Calculations on the reaction O-SiMe3* + SiCl4 → O-SiCl3* + SiMe3Cl (inhibitor's displacement; following O-H* + SiMe3(NMe2) → O-SiMe3* + HNMe2; the grafted Si is bonded to one O of the surface) on alpha-cristobalite SiO2 (101) surface, single silanol coverage 4.9 /nm² (surface cell area 1.63 nm²) with transition-state theory on rev-vdW-DF2//r2SCAN+rVV10 (remark: not checked against measurements) yield a log k (base 10, s⁻¹) referenced to the adsorbed state, T = 300 °C of -14.3 and a log k (base 10, s⁻¹) referenced to the adsorbed state, T = 400 °C of -10.6. Calculations on the reaction AsH3(g) → AsH2* + H* (dissociative adsorption) at neighbouring atoms of two dimers in one row (bare Si and bare Si) on bare silicon (001) wafer surface, 2×1 reconstructed (surface cell area 2.36 nm²) with transition-state theory on r2SCAN+rVV10 (remark: this method missed its lab check on barriers; a state with two lone dangling bonds may have a lower, spin-polarized form) yield a log k (base 10, s⁻¹) referenced to the adsorbed state, T = 400 °C of 11.0, a log k (base 10, s⁻¹) referenced to the adsorbed state, T = 600 °C of 11.4, a log k (base 10, s⁻¹) referenced to the adsorbed state, T = 800 °C of 11.6 and a log k (base 10, s⁻¹) referenced to the adsorbed state, T = 1000 °C of 11.7.